[r²SCAN] trigonal Hf-Ti-Zn compound HfTi3Zn8 (P3m1): resistivity times mean free path along worst axis = 20.1 ×10⁻¹⁶ Ω m², spin polarisation of current = -4 %
[r2SCAN+rVV10 shifted to the HSE06 gap] monoclinic hafnium tin sulfide HfSnS3 (P21/m): computed onset above band gap = 0.60 eV, onset of direct absorption at 10 per μm = 2.31 eV, direct absorption at 589 nm = 3.5 per μm, efficiency of an ideal solar cell 0.5 μm thick by direct absorption = 19.9 %
[r²SCAN] tetragonal cerium nickel carbide Ce2Ni5C3 (P4/mbm) (remark: metallic, and in good metals electrons carry most of the heat): bulk over shear modulus = 2.76, longitudinal sound speed = 5.44 km/s, transverse sound speed = 2.69 km/s, mean sound speed = 3.02 km/s, Debye temperature = 378 K, minimum lattice thermal conductivity = 1.1 W/(m K)
[r²SCAN] Pd7GeP2 (I4/mmm): computed band gap = 0.00 eV
[r²SCAN] hexagonal titanium gallium carbide Ti3GaC2 (P63/mmc): mean Bader basin volume (Ti) = 9.0 Å³, mean Bader basin volume (Ga) = 22.1 Å³, mean Bader basin volume (C) = 12.9 Å³
[r²SCAN] monoclinic Cu-Ag-Sn compound CuAgSn4 (C2/c): formation energy = 0.17 eV/atom
[r²SCAN] triclinic EuNpO4(OH)·H2O (P-1): volume = 11.5 Å³/atom
[r2SCAN with spin–orbit coupling] tetragonal barium diamide (Ba(NH2)2) (I41/amd): valence spin splitting = 0.00 meV, valence spin splitting coefficient α = 0.00 eV Å, conduction spin splitting = 0.00 meV, conduction spin splitting coefficient α = 0.00 eV Å
[r²SCAN] Sc4TeSe (P21/m): plasma frequency = 2.22 eV, rms Fermi velocity = 2.55 ×10⁵ m/s, resistivity times mean free path = 28.3 ×10⁻¹⁶ Ω m², lowest plasma frequency = 1.89 eV, highest plasma frequency = 2.64 eV, resistivity times mean free path along best axis = 19.5 ×10⁻¹⁶ Ω m²
[r²SCAN] orthorhombic Rh-Ga-Sn compound Rh5GaSn2 (Pbam): unscreened plasma energy of free electrons = 2.28 eV, least unscreened plasma energy over polarisations = 1.99 eV, lowest plasmon = 19.90 eV, plasmonic quality −ε1/ε2 at 633 nm = 0.19, sunlight absorbed by an opaque piece = 41 %, daylight through a 10 nm film = 21 %
[r²SCAN] tetragonal magnesium gallium aluminum oxide MgGaAlO4 (P4122): bulk over shear modulus = 1.76, longitudinal sound speed = 8.90 km/s, transverse sound speed = 5.06 km/s, mean sound speed = 5.63 km/s, Debye temperature = 787 K, minimum lattice thermal conductivity = 2.3 W/(m K)
[r2SCAN+U] CsMo(AsO4)2 (P-1): formation energy = -1.70 eV/atom